Crystal  Symmetry  Functional  Formation energy per atom [eV/atom]
PtAu5Ag4  P4/mmm  PET-OMat-S (machine-learned potential)  -0.05